r2SCAN+rVV10 with HSE06 band edges run on R-3m RbDyO2(0001) on I4/mmm Bi2O2Te(101) (remark: 4f levels left out) finished: valence offset (film less substrate) = 0.16 eV
r²SCAN run on largely disordered CaTi on an Al2O3 substrate, with 2 O/nm² at the interface (remark: a learned potential made the glass) finished: work function of the parted electrode = 2.856 eV, unrelaxed work of separation = 3.852 J/m²
HSE06 + SOC run on In0.3125Al0.6875As/In0.875Ga0.125P heterojunction, strained to InP (001) finished: electron barrier from the first layer into the second = -0.476 eV, hole barrier from the first layer into the second = 0.112 eV, calculated first layer's gap = 1.709 eV, calculated second layer's gap = 1.345 eV
a dielectric-dependent hybrid + SOC run on Ba0.5Pb0.5SnO3/BaTiO3 heterojunction, strained to KTaO3 (001) finished: hole barrier from the first layer into the second = 0.033 eV, calculated first layer's gap = 3.159 eV, calculated second layer's gap = 3.197 eV
r2SCAN+rVV10 with HSE06 band edges run on film of cubic Al(111) on rhombohedral BaGeF6(11-20) (remark: this method failed a lab check: a barrier's change between two metals on one substrate) finished: electron barrier = 1.78 eV, hole barrier = 6.78 eV
r2SCAN+rVV10 run on cubic PrB6(111)/rhombohedral TeO3(0001) finished: shortest distance across = 1.46 Å, interface dipole = -4.10 eV
r2SCAN+rVV10 run on RuAl(110) on PdCoO2(01−12) (delafossite structure) finished: spacing = 1.68 Å
r2SCAN+rVV10 run on cubic GaAs(111)B/trigonal La2O3(0001) finished: work of separation = 0.94 J/m², shortest distance across = 1.82 Å, interface dipole = 1.00 eV
r2SCAN with HSE06 band edges run on crystalline IrMo on an Al2O3 substrate, with 7 O/nm² at the interface (remark: a learned potential made the glass; doubtful) finished: hole barrier = 2.736 eV
r²SCAN run on Sn3Pt on an Al2O3 substrate (remark: a learned potential made the glass; this method failed a lab check: effective work function on HfO₂) finished: effective work function = 4.300 eV
a dielectric-dependent hybrid + SOC run on β-Al0.5Ga1.5O3/β-Al1.25Ga0.75O3 heterojunction, strained to β-Al0.25Ga1.75O3 (−201) (remark: this method failed a lab check: barrier for holes) finished: hole barrier from the first layer into the second = 0.248 eV
r²SCAN run on MgEr/ZnO(10-10) Schottky contact finished: interface energy = -4.81 J/m²
r2SCAN+rVV10 run on Pt(001) on Y2SiO5(−111) (X2 oxyorthosilicate structure) finished: spacing = 1.79 Å
r2SCAN+rVV10 run on tetragonal NbGa3(101)/monoclinic La2SiO5(10-1) finished: shortest distance across = 2.00 Å, interface dipole = 1.31 eV
r2SCAN+rVV10 with HSE06 band edges run on I-42d CuBSe2(101) on Pnma GeSe(100) finished: valence offset (film less substrate) = 0.16 eV, conduction offset (film less substrate) = 1.17 eV
HSE run on O_As or O_P at the In0.5Ga0.5P/GaAs(001) interface, 1.56×10¹⁴ atoms/cm² finished: energy relative to the main interface site (in place of As, in the interior of GaAs) = 0.50 eV, energy relative to the main interface site (in place of P, in the second atomic layer of In0.5Ga0.5P) = 0.00 eV, energy relative to the main interface site (in place of P, in the interior of In0.5Ga0.5P) = 0.02 eV
r2SCAN with HSE06 band edges run on PtTe on 6H-SiC(000-1) (remark: this method failed its lab check) finished: electron barrier = 1.36 eV, hole barrier = 1.55 eV
r2SCAN+rVV10 with HSE06 band edges run on monolayer ZrNCl on Ag(100) (remark: this method failed a lab check: a barrier's change between two contacts, against spectra) finished: electron barrier = 0.117 eV, hole barrier = 2.764 eV
r2SCAN+rVV10 run on orthorhombic Ag2GeO3(001)/orthorhombic Si2CN4(100) finished: work of separation = 1.82 J/m², shortest distance across = 1.62 Å, interface dipole = -1.21 eV
r2SCAN+rVV10 with HSE06 band edges run on trigonal Ag2BaS2(0001) deposited on monoclinic LuNbO4(010) finished: valence offset (film less substrate) = 3.38 eV, conduction offset (film less substrate) = 0.16 eV
r2SCAN+rVV10 run on hexagonal Co(10-11)/cubic Ta(100) finished: work of separation = 4.32 J/m², shortest distance across = 2.40 Å, contact potential = 1.07 eV
r²SCAN run on crystalline Hf3TaC4 on a ZrO2 substrate, with 4.5 O/nm² at the interface (remark: a learned potential made the glass) finished: work function of the parted electrode = 4.862 eV
HSE run on Al-doped type-A CoSi2/Si(111) interface (Al on Si site), 1.95×10¹⁴ atoms/cm² (remark: the contact is strongly strained; an idealized interface; the same calculation in r2SCAN failed its lab check) finished: energy relative to the main interface site (in place of Si, in the interior of Si) = 1.61 eV, energy relative to the main interface site (in place of Si, in the third atomic layer of Si) = 1.16 eV, energy relative to the main interface site (in place of Si, in the first atomic layer of CoSi2) = 0.00 eV, energy relative to the main interface site (in place of Si, in the interior of CoSi2) = 0.56 eV
r2SCAN+rVV10 with HSE06 band edges run on trigonal GeO2(10-10) deposited on monoclinic Nb2O5(100) finished: valence offset (film less substrate) = -1.18 eV, conduction offset (film less substrate) = 0.15 eV